{"compound": "monoclinic Mg2VO3", "space_group": "C2/m", "method": "GGA-PBEsol", "volume [Å³/atom]": 9.3}
{"compound": "hexagonal Zr2TiC", "space_group": "P-6m2", "method": "SevenNet-0 (machine-learned potential)", "shear modulus (Hill average) [GPa]": 28.08, "Young's modulus (Hill average) [GPa]": 77.05, "elastic constant C11 [GPa]": 191.2, "elastic constant C12 [GPa]": 101.6, "elastic constant C13 [GPa]": 63.51, "elastic constant C33 [GPa]": 114.1}
{"compound": "monoclinic Mg3ZnS3Te", "space_group": "Pm", "method": "GGA-PBEsol", "remark": "without LO-TO splitting", "highest zone-center phonon [cm-1]": 342}
{"compound": "tetragonal Y2NBi", "space_group": "P4/nmm", "system": "(110) plane strained biaxially by -2%", "method": "GGA-PBEsol", "remark": "without LO-TO splitting", "highest zone-center phonon [cm-1]": 518}
{"compound": "Pb3Sn2Se4Te", "space_group": "R3m", "system": "+4.5% shear strain between [0001] and [1-100]", "method": "r²SCAN", "lowest optical phonon at the zone centre (negative if imaginary) [cm⁻¹]": 26.91}
{"compound": "TaWSi2C4", "space_group": "P3m1", "method": "HSE", "remark": "without LO-TO splitting", "highest zone-center phonon [cm-1]": 843}
{"compound": "monoclinic ZrTa2MoSi2", "space_group": "Cm", "method": "LDA", "density of states within about 0.2 eV of the Fermi level [states/eV per atom]": 0.627}
{"compound": "rhombohedral InAl4AsSb4", "space_group": "R3m", "method": "r²SCAN", "volume [Å³/atom]": 29.2}
{"compound": "orthorhombic ZrZnInAl", "space_group": "Pmmm", "method": "optB88-vdW", "volume [Å³/atom]": 18.7}
{"compound": "tetragonal Cs2NaInBr2Cl4", "space_group": "I4/mmm", "method": "M06-HF", "computed band gap [eV]": 9.66}
{"compound": "monoclinic Mg2Zn2SnPbO8", "space_group": "C2/m", "system": "lattice parameters set to Mg2Zn2SnGeO8 values", "method": "SevenNet-l3i5 (machine-learned potential)", "lowest optical phonon at the zone centre (negative if imaginary) [cm⁻¹]": 78.44}
{"compound": "rhombohedral NaSbTe2", "space_group": "R-3m", "method": "GGA-PBEsol", "volume [Å³/atom]": 30.9}